BiIn (space group No. 129), +2.4% (110) biaxial strain by HSE12 (remark: doubtful: the k-mesh, or the interpolation on it, may be too coarse) -> density of states within about 0.2 eV of the Fermi level 0.113 states/eV per atom
Cd2Zn4Mn (space group No. 139) by HSE06 (remark: not the ground state) -> volume 18.8 Å³ per atom
InRu4Nb3 (space group No. 166) by HSE06 -> volume 15.6 Å³ per atom
Au7Pt (space group I4/mmm) by HSE06 -> bulk modulus 157 GPa